zirconium disilicide (021)/gallium arsenide (110) interface by r²SCAN+rVV10 with HSE06 band edges (remark: this method failed a lab check: a barrier's change between two metals on one substrate) -> Φ$_{Bn}$ 0.56 eV, Φ$_{Bp}$ 0.74 eV
rhenium(10$\bar{1}$0) contact to 1L indium monoselenide by r²SCAN+rVV10 with HSE06 band edges (remark: the sheet didn't stay whole; this method failed a lab check: a barrier's change between two contacts, against spectra) -> Φ$_{Bn}$ 1.025 eV, Φ$_{Bp}$ 1.387 eV
Fm-3m TaN(100) on I-42d CuAlTe2(001) by r²SCAN+rVV10 with HSE06 band edges (remark: this method failed a lab check: a barrier's change between two metals on one substrate) -> Φ$_{Bn}$ 1.67 eV, Φ$_{Bp}$ 0.44 eV
1L tungsten diselenide–amorphous Y$_{0.7}$P$_{0.3}$O$_{1.8}$ interface by r²SCAN with hybrid band edges (remark: a learned potential made the glass; this method failed its lab check) -> CBO (Y$_{0.7}$P$_{0.3}$O$_{1.8}$ relative to WSe$_2$) 3.003 eV, VBO (barrier for holes) 2.295 eV